formula  case  functional  result
gaseous S2F10⁺  doublet, cation of: disulfur decafluoride  ωB97X-D3(BJ)  least positive Hirshfeld charge on one F atom -0.03 e; most positive Hirshfeld charge on one F atom 0.02 e; Hirshfeld charge on each S atom 0.60 e; lowest Hirshfeld spin population on one F atom 0.00; highest Hirshfeld spin population on one F atom 0.07; Hirshfeld spin population on each S atom 0.23
gaseous CF3NF2⁻  doublet, much stretched, anion of: pentafluoromethylamine  ωB97X-D3(BJ)  least positive Hirshfeld charge on one F atom -0.52 e; most positive Hirshfeld charge on one F atom -0.11 e; Hirshfeld charge on the C atom 0.17 e; Hirshfeld charge on the N atom -0.18 e; lowest Hirshfeld spin population on one F atom 0.00; highest Hirshfeld spin population on one F atom 0.34
gaseous (CF3)2CHOH⁻  doublet, rearranged, anion of: hexafluoroisopropanol  ωB97X-D3(BJ)  least positive Hirshfeld charge on one F atom -0.39 e; most positive Hirshfeld charge on one F atom -0.08 e; lowest Hirshfeld spin population on one F atom 0.00; highest Hirshfeld spin population on one F atom 0.11